Na2BaSrB2O6 [Cm, No. 8], (100) plane strained biaxially by -2%
functional: PET-OMAD-S (machine-learned potential)
elastic strain energy: 4.635 meV/atom
average of the two in-plane principal stresses (tension taken as positive): -2.935 GPa

PdAu2F5 [C2/m], +2% uniaxial strain along [100]
functional: r2SCAN+D3(BJ)
elastic strain energy: 2.205 meV/atom
uniaxial tensile stress (negative in compression): 2.471 GPa